Computed values

Calculations on RaSrMgMoO6 (F-43m) with r2SCAN+D3(BJ) (remark: without LO-TO splitting) yield a highest zone-center phonon frequency of 795 cm-1. With HSE, we obtain for Ag2Sb (Fm-3m) a bulk modulus of 63 GPa. Calculations on MoSTe (R3m) ((0001) plane strained biaxially by +2%) with r2SCAN+rVV10 yield a theoretical band gap of 0.37 eV. Calculations on Cu2Ga3 (P-3m1) (+2.25% axial strain in the [0001] direction) with PET-OMAD-S (machine-learned potential) yield a lowest optical phonon at the zone centre (negative if imaginary) of 79.21 cm⁻¹.